pristine (110) facet of rutile-type TiO2, Ti atom (in Cl3Ti; bonded to 3 Cl, and to 3 O of the surface) of the adsorbed product of the step TiCl4 → TiCl3* + Cl*, 0.87 nm⁻² coverage
functional: r2SCAN ΔSCF on r2SCAN+rVV10 geometries
remark: its lab check passed, but had no case like this; its calibration, in a metal, may not carry over; the product may have lower forms; less sure for a transition metal in a compound
Ti 2p3/2 BE (vs. E_vac of the adsorbate-free surface, one-point calibration to experiment): 463.57 eV